Compound; Space group; Case; Theory; Remark; Result
RuVCoGa; F-43m, No. 216; constrained to the RuFeCoGa lattice; HSE06 hybrid DFT; -; "electronic density of states near the Fermi level (within about 0.2 eV) 0.317 states/eV per atom; degree of spin polarisation around E_F 99.90 %; largest local magnetic moment (spin contribution) 1.596 Bohr magnetons"
chromium gallium carbide MAX phase; P63/mmc, No. 194; -; r2SCAN meta-GGA; -; ΔE_f 0.0 eV/atom
AgCd2InS4; Cm, No. 8; -; MACE-MPA-0 (machine-learned potential); -; average volume per atom 26 A^3/atom
NaCuBrI; P3m1, No. 156; constrained to the AgCuBrI lattice; DFT (PBEsol); -; lowest optical phonon frequency at Γ (imaginary shown as negative) 14.25 cm-1
Pt2In; P63/mmc, No. 194; (0001) in-plane biaxial strain of +1%; DFT (PBEsol); -; "electronic density of states near the Fermi level (within about 0.2 eV) 0.343 states/eV per atom; E(ε) − E(0) 4.425 meV atom⁻¹; average in-plane normal stress (+ tensile, − compressive) 4.136 GPa"
Y2ScInSb4; I-4m2, No. 119; -; r2SCAN meta-GGA; -; average volume per atom 29 A^3/atom
TiBrI2; Ama2, No. 40; -; HSE06+D3(BJ); doubtful: it includes the strain energy of another functional's geometry; ΔE_f -1.4 eV/atom
FeCuSe3; R-3, No. 148; -; DFT (PBEsol); -; "electronic density of states near the Fermi level (within about 0.2 eV) 0.878 states/eV per atom; largest local magnetic moment (spin contribution) 0.983 Bohr magnetons"
SnSi5; P3m1, No. 156; -; DFT-LDA; -; average volume per atom 22 A^3/atom
BaGaGeF; P4/nmm, No. 129; -; SG4; -; average volume per atom 21 A^3/atom
ZnSiSe; P3m1, No. 156; -; r2SCAN meta-GGA; -; "theoretical density 5.176 g/cc; nearest-neighbor distance averaged over all atoms 2.596 Å; lattice parameter a 3.605 Å; cell parameter along the c axis 4.915 Å; avg. NN distance at the Si site (6 neighbors) 2.598 Å"
GaAl6NAs6; Cm, No. 8; -; PBEsol+D3; -; computed electronic band gap 0.3 eV